First-principles data

reaction Rh(EtCp)(chd)* → Rh(cyclo[C(CHCH3)CHCHCHCH])(chd)* + H* on Rh(111) precovered with 5.7 NH per nm², 1.57 nm² cell, chd: 1,3-cyclohexadiene
functional: optB88-vdW//rev-vdW-DF2
remark: the same calculation in rev-vdW-DF2 missed its lab check on clean surfaces' barriers; the barrier may be too high, as the path starts above the reactants' lowest state; any barrier to entering the layer is left out
energy of the transition state relative to the gas-phase reactant: 0.27 eV

aqueous cleavage of the Si-O bond of SiH-O at a corner of the cage Si4O6, whose other corners bear H (a cluster model of hydrogen silsesquioxane) by H3PO4, 3 further explicit waters, etchant at 1 mol/L, associative path
functional: ωB97M-V/SMD//B3LYP-D4
remark: this method missed its lab check
Gibbs energy of the intermediate relative to the separated reactants (adduct, 25 °C): 27.9 kJ/mol